[r2SCAN molecular dynamics] α-cristobalite SiO2(101) bearing 4.9 F per nm², subsequently dosed with 3.7 HF per nm², recoil ejection of SiF2(OH) from the surface, kick along the outward normal to the group SiF2(OH) as a whole, which has 1 Si-O bond to the surface and whose Si lies 1.03 Å below the highest atom, 1.63 nm² cell at 0 K, one trajectory after a recoil of 13.49 eV: net rise of the SiF2(OH) over the first 124.43 fs = 3.50 Å